First-principles data

trigonal PbCs2F6 (space group #164) was studied in r2SCAN, where its m_h (∥ ab) equals 19 m_e and its c-axis hole effective mass equals 14 m_e. Within r2SCAN, tetragonal Sn2Pd2Eu (space group #129) is found to have an average QTAIM atomic volume of Eu of 21.2 Å^3, an average QTAIM atomic volume of Pd of 23.1 Å^3 and an average QTAIM atomic volume of Sn of 23.0 Å^3.